First-principles data

compound	space group	system	theory	remark	result
In-Ga-Zn oxide (amorphous, 2:3:1 metal atomic ratio)	-	O atom (bonded to 2 In and 1 Ga; 3.96 Å from the defect) at an O vacancy holding one H (charge +1; as H on metal; the missing O was bonded to 2 In and 2 Ga; nearest metals Ga at 1.9 Å, Ga at 2.4 Å, In at 2.4 Å, In at 2.8 Å and In at 3.4 Å)	r²SCAN	such values missed their lab check; a learned potential made the glass	¹⁷O C_Q 3.89 MHz; EFG asymmetry parameter η 0.65
InAl$_{3}$P$_{4}$	P$\bar{4}$3m, cubic	$\mathrm{Zn_{Al}}$, ordered alloy	r2SCAN with HSE06 band edges	this method missed its lab check	highest stable charge state 1 e; lowest stable charge state q -1 e
clean Al(111) surface after addition of 10.9 O/nm²	-	recoil ejection of Al from the surface, surface-normal outward recoil, E$_{r}$ = 9.519 eV, Al with 9 Al-Al / 3 Al-O bonds to the surface, 0.68 Å below the topmost atom, lateral cell 0.83 nm², 0 K, one trajectory	r2SCAN molecular dynamics	-	out-of-plane kinetic energy of the aluminum atom at 55.05 fs 2.41 eV; out-of-plane kinetic energy of the aluminum atom at 66.6 fs 1.73 eV; out-of-plane kinetic energy of the aluminum atom at 83.52 fs 1.04 eV; out-of-plane kinetic energy of the aluminum atom at 104.52 fs 0.81 eV
OsAl	Pm$\bar{3}$m, cubic	palladium diffusion via vacancies, Al sublattice, paired with V_Al, rich limits at the elemental references or the onset of spontaneous vacancy formation, other compounds not considered	PBEsol on r2SCAN geometries	the same calculation in r2SCAN missed its lab check; a lower, disordered structure isn't counted; an upper bound; diffusion in real samples may be far faster	activation energy of diffusion with equilibrium vacancies, Os-rich 5.97 eV; activation energy of diffusion with equilibrium vacancies, Al-rich 6.68 eV
amorphous In-Ga-Zn oxide (In:Ga:Zn = 1:3:2)	-	12 O atoms (those within 4 Å of the defect) at an O vacancy (charge +2; the missing O was bonded to 1 In, 2 Ga and 1 Zn; nearest metals In at 2.0 Å, Ga at 2.3 Å, Zn at 2.4 Å, Ga at 2.4 Å and In at 2.7 Å)	r²SCAN	not checked against measurements; a learned potential made the glass; includes a lasting rearrangement of the glass; without the cell's charged background, about 0.2 eV higher per unit of positive charge	initial-state ⟨E$_{B}$(defect) − E$_{B}$(no defect)⟩ for the O 1s level of the same atoms 0.24 eV
the aqueous cleavage of the Ge-O bond of GeCl(OH)2-OGeH3 (a cluster model of GeO2) by H3PO4	-	3 further explicit waters, etchant at 1 mol/L, associative path	ωB97M-V/SMD//B3LYP-D4	this method missed its lab check	ΔG‡(25 °C, largest rise from reactants or any earlier minimum) 29.1 kJ mol⁻¹; common logarithm of the transition-state theory (TST) rate per bond per second in 1 molar etchant at 25 °C 7.7; dilute-limit log k at 25 °C (k = second-order Eyring rate constant per bond in M⁻¹ s⁻¹) 7.7
gas-phase dissociative electron attachment e⁻ + TaCl3(OEt) → TaCl3⁻ + OEt	-	-	CCSD(T)//ωB97X-D3(BJ)	not checked against measurements; a ground state's spin is unsure; a structure keeps a stray imaginary mode	0 K thermochemical limit for the reaction 3.25 eV
isolated Cu atom adsorbed on Rh(111) covered by two pseudomorphic Co overlayers	-	-	PBEsol	the same calculation in r2SCAN+rVV10 missed its lab check on metal adatoms; the adatom is metastable, as it's lower once it enters or rearranges the surface; the added element's arrangement is assumed	adatom adsorption energy, E$_{ads}$ = E(slab+atom) − E(slab) − E(atom) -3.373 eV
a free-standing (010) film of 6 cation layers cut from antipolar orthorhombic (Pbca) HfO2	-	indexed on a 10.0 × 5.2 × 5.0 Å cell, at +1.5% biaxial strain, bare	PBEsol on r2SCAN+rVV10 geometries	not checked against measurements; it may have no barrier to the lower form; only metastable	surface energy (mean of both faces, relative to the equally strained crystal) 1.64 J/m²; total energy minus that of the strain-free bulk P21/c structure 503.4 meV per cation; vacuum-level difference ΔE$_{vac}$ between the two sides (absolute value) 0.00 eV
amorphous In-Zn-O with In:Zn = 1:5	-	O atom (neighbours Zn at 1.92 Å (which has 5 O), Zn at 1.93 Å (4 O), Zn at 1.95 Å (4 O), Zn at 2.06 Å (5 O)), sample 1, generated by quenching, no defect introduced, smeared by 1 eV, energy axis anchored to the peak position measured for ZnO	r2SCAN with half a core hole	not checked against measurements; a learned potential made the glass	peak absorption cross section at the oxygen K edge (1st peak out of 3) 1.24 Mb; maximum cross-section σ$_{max}$ of O K-edge absorption peak 2 of 3 0.94 Mb; O K-edge XANES intensity at the top of peak 3 of 3 (as a cross section) 0.61 Mb
Mo3Al	Pm-3n	Na on Al's site	r²SCAN	-	partial charge on sodium from Bader analysis 0.69 e; local magnetic moment on Na 0 μB; trace of the relaxation volume tensor 2.8 Å^3; shortest Na-Mo interatomic distance 2.79 Å
dmap adsorbed on Ni/Si-terminated NiSi(111) precovered with 10.4 O per nm²	-	1.54 nm² cell, dmap: 1-dimethylamino-2-propoxide	rev-vdW-DF2	the surface itself rearranges; the layer rearranges into a lower form than its reference; the layer has a lower arrangement that the search missed; may include a further rebuilding of the surface	shortest O–Si bond length between adsorbate and surface 1.82 Å; shortest N–Si bond length between adsorbate and surface 2.00 Å; longest C-C bond length in the adsorbate 1.53 Å; C-O bond length of the adsorbed species 1.49 Å; maximum C–N bond distance in the adsorbate 1.50 Å
OH-terminated SiO$_{2}$(101) (α-cristobalite, single silanols, 4.9 OH nm⁻²)	-	etch step (*CH2)SiF3 + HF(g) + NH3(g) → *CH3 + NH3(g) + SiF4(g) (HF breaking the last Si-C back bond, with NH3 as the proton's relay), 1.63 nm² surface cell	HSE06-D3(BJ)//r2SCAN+rVV10	the saddle covers only a later part of the step	calculated transition-state bandgap of the thin slab with surface states 6.45 eV
Ni(CH2CHCH2)2 adsorbed on Si-terminated NiSi2(111) precovered with 15.6 Ni per nm²	-	1.15 nm² cell	rev-vdW-DF2	an adsorbed state may be short-lived	shortest Ni_ads–Ni_surf distance 2.41 Å; shortest Ni–Si bond length between adsorbate and surface 2.61 Å; shortest C–Ni bond length between adsorbate and surface 2.03 Å; longest C-C bond length in the adsorbate 1.48 Å; maximum Ni–C bond distance in the adsorbate 2.20 Å; Ni-H bond length of the adsorbed species 1.77 Å
amorphous In-Ga-O with In:Ga = 1:2	-	O atom (neighbours Ga at 1.82 Å (which has 5 O), Ga at 1.89 Å (5 O), Ga at 2.04 Å (5 O)), sample 3, generated by quenching, no defect introduced, smeared by 1 eV, energy axis anchored to the peak position measured for ZnO	r2SCAN with a full core hole	such values missed their lab check; a learned potential made the glass	E$_{onset}$ (O K-edge, σ = 0.25 Mb) 532.77 eV; intensity-weighted mean energy of the O K-edge absorption (528–548 eV) 538.98 eV; location of the 1st of 2 maxima in the O K-edge absorption cross-section 534.8 eV; O K-edge absorption peak energy (2nd of 2 peaks) 538.1 eV
β-Si$_{3}$N$_{4}$(0001) surface with 6.0 NH$_{2}$/nm² and 6.0 NH/nm²	-	reaction N-SiHCl2* + N → N-SiCl2* + NH (hydrogen abstraction by a radical; following N-H* + SiHCl3 → N-SiHCl2* + HCl; the grafted Si is bonded to one NH of the surface), 1.50 nm² supercell	HSE06-D3(BJ)//r2SCAN+rVV10	-	energy of the slab's lowest unoccupied state relative to the vacuum level after reaction and removal of any gas-phase product -2.95 eV